[DFT (r2SCAN)] tetragonal intermetallic Fe3Co in P4/nmm, #129: net magnetization = 2.47 Bohr magnetons per atom; vs lab value: Fe3Co (phase not stated): saturation moment per atom 2.5 μB (approximate peak value of Fe-Co alloys near this composition)
[DFT (r2SCAN)] orthorhombic Ba5PtAu2O (barium platinum gold oxide) in Cmc21, #36: formation enthalpy = -1.16 eV atom⁻¹
[DFT (r2SCAN)] triclinic Ag4PdF7 (silver palladium fluoride) in P1, #1: n-type DOS effective mass = 3.6 m_e, conduction-band effective DOS at 300 K = 1.7e+20 cm⁻³, energy distance to the next-lowest conduction band with the same spin orientation = 0.97 eV, energy offset to the CBM of the other spin channel = 0.99 eV, hole effective mass = 10 m_e, valence-band density-of-states effective mass = 7.5 m_e
[DFT (r2SCAN)] hexagonal intermetallic Sc3Pt2AuIn3 in P-62m, #189: elastic constant C11 = 202 GPa, elastic constant C12 = 95.0 GPa, elastic constant C13 = 89.8 GPa, elastic constant C33 = 126 GPa, elastic constant C44 = 61.7 GPa
[DFT (r2SCAN)] orthorhombic Ca2Al2Sn2O9 (calcium aluminum tin oxide) in Pbcn, #60: bulk-to-shear modulus ratio = 1.97, speed of sound (longitudinal) = 6.93 km/s, transverse sound velocity = 3.81 km/s, mean sound speed = 4.25 km/s, θ_D = 548 K, amorphous limit of the lattice thermal conductivity = 1.5 W m⁻¹ K⁻¹
[hybrid DFT (HSE06)] TlLaP2S6 in P21/c: calculated energy band gap = 3.48 eV
[DFT (r2SCAN)] orthorhombic intermetallic SrNiCu3 in Cmcm, #63: electronic DOS at the Fermi energy = 0.44 per eV per atom
[DFT (r2SCAN)] tetragonal intermetallic PdIn2Sn2 in I41/amd, #141: mass density = 7.74 g/cm^3
[DFT (r2SCAN)] tetragonal intermetallic LaScZrIr2 in I-4m2, #119: imaginary part of the dielectric constant due to interband transitions at 3 eV = 16, imaginary part of the dielectric constant due to interband transitions at 5 eV = 12
[DFT (r2SCAN)] monoclinic PuRbP2S7 in P21/c, #14: calculated energy band gap = 0.92 eV
[hybrid DFT (HSE06)] triclinic C20H18N2O2S2 in P-1, #2: calculated energy band gap = 1.94 eV
[DFT (r2SCAN)] tetragonal intermetallic Eu4Cd2TlPb in P4/mmm, #123: average Bader volume of Eu = 23.3 Å^3, average Bader volume of Cd = 34.3 Å^3, average Bader volume of Tl = 40.4 Å^3, average Bader volume of Pb = 43.2 Å^3
[DFT (r2SCAN)] monoclinic Rb3Rh2IrSe6 (rubidium rhodium iridium selenide) in C2/m, #12: energy above hull (E_hull) = 0.0 meV per atom, cohesive energy of the solid = 3.76 eV atom⁻¹, mass density = 6.48 g/cm^3, heat of formation with spin-orbit effects included = -0.805 eV atom⁻¹
[DFT (r2SCAN)] Ca2CuUS5 in Cmc21: average Ca Bader charge = 1.54 e, average Cu Bader charge = 0.50 e, average U Bader charge = 2.15 e, average S Bader charge = -1.15 e
[DFT (r2SCAN)] tetragonal CdK2GeSe4 in I-4, #82: r²SCAN bandgap excluding SOC = 2.05 eV
[DFT (r2SCAN)] hexagonal MnFe6Ge6 (manganese iron germanide) in P6/mmm, #191: average Bader volume of Mn = 12.4 Å^3, average Bader volume of Fe = 11.3 Å^3, average Bader volume of Ge = 16.1 Å^3